Computed values

| formula | symmetry | case | functional | remark | defect formation energy relative to the lowest-energy Cl site at the Zr-rich limit where a native defect becomes spontaneous [eV] | defect formation energy relative to the lowest-energy Cl site at the Si-rich limit where a native defect becomes spontaneous [eV] | formation energy relative to the most stable Cl site, at the midpoint of the chemical potential range [eV] |
|---|---|---|---|---|---|---|---|
| Si2Zr | Cmcm | one extra Cl atom, having taken the site of one Si, which it pushed off | r²SCAN | not checked against measurements; a lower pair with a displaced host atom isn't counted; a host atom left its site as it relaxed | 3.50 | 1.94 | 2.72 |